Simulation summary

Calculations on BaSb₂Te₄ [Cmcm, orthorhombic] with r2SCAN+rVV10 yield an electron density-of-states effective mass of 0.31 m_e, a 300 K effective density of conduction-band states N_C of 4.3e+18 cm⁻³, an energy separation to the next conduction band of 0.00 eV, a hole mass of 0.40 m_e, a DOS effective mass m*_DOS (holes) of 0.73 m_e and an effective density of states in the valence band at 300 K of 1.6e+19 cm⁻³.

With r2SCAN, we obtain for W₅Mo intermetallic [Cmmm, orthorhombic] a total DOS at the Fermi energy calculated with SOC of 0.37 per eV per atom.

With r2SCAN, we obtain for Ti₃Fe₂ intermetallic [P4/mmm, tetragonal] a CIE L* of 80, an a* of 0.00, a CIELAB yellow-blue coordinate b* of 0.00 and a chroma in the CIE L*a*b* colour space of 0.00.

Calculations on Cs₃Li₂CeBr₈ (cesium lithium cerium bromide) [P3̄m1, trigonal] with r2SCAN+U shifted to the HSE06 gap yield a n_⊥c (λ = 589 nm) of 1.63 and a refractive index along the c axis at 589 nm of 1.65.